DFT results

| crystal | space group | system | theory | lowest zone-center optical phonon frequency (negative if imaginary) [cm^-1] |
|---|---|---|---|---|
| Rb$_2$PtC$_2$ | No. 164 | fixed Cs$_2$PtC$_2$ cell | GGA-PBEsol | 30.96 |
| Sb$_2$Te$_3$ | No. 166 | -1% equibiaxial strain in (0001) | PBE+D3(BJ) | 51.86 |